1. (010)-oriented Nb2AsP surface [Imm2], 3.4 Å film: optB88-vdW conduction band minimum below the vacuum level 4.98 eV
2. (11-20)-oriented ScInN2 surface [P3m1], 7.1 Å film: DFT (LDA) conduction band minimum below the vacuum level 3.30 eV
3. (100)-oriented o-HfO2 surface [Pca21], 5.3 Å film: PW91 conduction band minimum below the vacuum level 3.22 eV; vs experiment: HfO2 (phase not stated): electron affinity = 2.7 eV
4. BiSbSe3 [R3m], two-dimensional (2D) nanosheet, 1 layer: DFT (LDA) (remark: doubtful) conduction band minimum below the vacuum level 5.24 eV